Simulation summary

carbon-bridged OSG (SiCOH) with bridging CH2:O = 1:3 (model Si32C16O48H32), reaction Si-O + CH3OH → Si-OCH3 + H-O of one molecule with one Si-O bond, a single typical 1.62 Å bond between the attacked Si (bound to 3 O, 1 C) and the leaving O (bound to 2 Si, bond angle 133°) by r²SCAN+rVV10 (remark: the glass is a bond-switching model) -> theoretical band gap Eg at Γ of the pristine host (no molecule present) 5.50 eV, theoretical Γ-point band gap of the supercell in the pre-reaction complex 5.63 eV, theoretical cell bandgap at the Γ point after the reaction 5.49 eV
reaction Co(tmeda)Cl2(g) + 2/3 NH3(g) → Co(s) + CH3N(CH3)CHCHN(CH3)CH3(g) + H2(g) + 1/3 N2(g) + 2 HCl(g), tmeda: tetramethylethylenediamine by RPBE//rev-vdW-DF2 (remark: this method missed its lab check, putting depositions too far uphill) -> reaction energy without zero-point or thermal corrections 1.92 eV, reaction free energy at 200 °C with each gas at 1 bar -0.32 eV, reaction free energy at 300 °C with each gas at 1 bar -0.68 eV, reaction free energy at 400 °C with each gas at 1 bar -1.05 eV
first transition state in the aqueous cleavage of the Si-O bond of Si(OH)2F-OH by H2F3⁻, 3 further explicit waters, etchant at 1 mol/L, associative path; at this point: Si-F forms by B3LYP-D4/C-PCM -> r(Si–O_leaving) 1.634 Å, imag. freq. (abs. value) 186 1/cm, d(Si–F) of the forming bond 2.233 Å, bond angle between the attacking and departing groups 87 °
the aqueous cleavage of the Sn-O bond of Sn(OH)2F-OSn(OH)3 (a cluster model of SnO2) by H3PO4, 3 further explicit waters, etchant at 1 mol/L, a path on which the metal first binds the new group by PBE0-D3(BJ)/SMD//B3LYP-D4 (remark: this method missed its lab check; rough, as its top isn't a saddle; the metal has fewer neighbors than in many solids, so may react far more easily than its film; the metal may hold too few waters; ωB97M-V's barriers on metals are below measured ones; forms with a further bridge, which can be much lower, were left out) -> Gibbs energy of activation at 25 °C taken as the largest increase from the reactants or any preceding minimum 54.2 kJ mol⁻¹, log10 of the pseudo-first-order Eyring rate constant per bond in s⁻¹ at 25 °C and 1 mol/L etchant 3.3
CH3CH2I* → CH3CHI* + H* on Ru(0001) already carrying 11.8 × 10¹⁴ F adatoms/cm², in-plane cell area 1.02 nm² by RPBE//rev-vdW-DF2 (remark: the barrier may be far too high, as the path may not begin at the reactant's lowest pose) -> Ea from the adsorbed reactant 2.59 eV, reverse activation barrier from the separately adsorbed products 0.38 eV, energy of the activated complex relative to the reactant in the gas phase 2.34 eV
incoming H atom adsorbed on Mo(110) with 3.6 PF3 per nm² already on the surface, in-plane cell area 1.12 nm² by rev-vdW-DF2 -> q_ads (Bader) -0.43 e, ΔΦ (after minus before adsorption) 0.09 eV, top harmonic vibrational frequency of the adsorbed species 1134 1/cm
B-niobia (C2/c, monoclinic), point defect N_i by r2SCAN (remark: the spin is unsure; a lower state may be missing; this charge state isn't settled) -> N site-projected magnetic moment inside the PAW augmentation sphere, defect charge 0 0.34 μ_B
orthorhombic Hf0.5Zr0.5O2(100) film on an amorphous SiO2 substrate, added Al atom (bonded to 4 O at 1.74 to 1.85 Å; 1.3 Å into the orthorhombic Hf0.5Zr0.5O2 from the interface) at an O vacancy with 2 Al in place of Hf and Zr beside it (charge 0; 1.1 Å into the orthorhombic Hf0.5Zr0.5O2 from the interface) in a stack by HSE06 (remark: one small model of the interface; the alloy is an ordered stand-in) -> ground-state intrinsic atomic orbital (IAO) charge on the aluminum atom 1.27 e
the reaction ZrCpCl2* → ZrCpCl* + Cl* on Al-terminated D023-ZrAl3(110) by harmonic transition-state theory on r²SCAN+rVV10//rev-vdW-DF2 (remark: the same calculation in rev-vdW-DF2 missed its lab check on barriers) -> lg(k_fwd/s⁻¹) at 200 °C 8.1, lg(k_fwd/s⁻¹) at 300 °C 8.9, lg(k_fwd/s⁻¹) at 400 °C 9.5, log10 of the reverse rate constant in s⁻¹ at 300 °C, per site at unit coverages 6.8
titanium disilicide (Fddd, orthorhombic), randomly distributed substitutional Ta on Ti sites, Ti-site fraction 19%, overall site fraction 6.2/100 by PBEsol -> density of states at the Fermi level 0.29 states/(eV atom)
the reaction NiCp(NO)(g) + 2 SiH3N(CH3)2(g) → NiSi2(s) + 3/5 CpH(g) + C2H2(g) + 3 HCN(g) + CO(g) + 36/5 H2(g) by CCSD(T) with measured sublimation enthalpies and rev-vdW-DF2's formation energy of the solid -> ΔrH(298 K) 4.08 eV
amorphous oxide of In and Zn in the atomic ratio 1:1, O atom (bonded to 1 In and 3 Zn; 3.06 Å from the defect) at interstitial H (charge +1; as a hydroxyl; nearest metals Zn at 2.3 Å, Zn at 2.3 Å, Zn at 2.6 Å, In at 2.6 Å and In at 2.8 Å) by r2SCAN (remark: such values missed their lab check; a learned potential made the glass) -> ¹⁷O quadrupole coupling constant (C_Q) 3.60 MHz, quadrupole asymmetry parameter η 0.71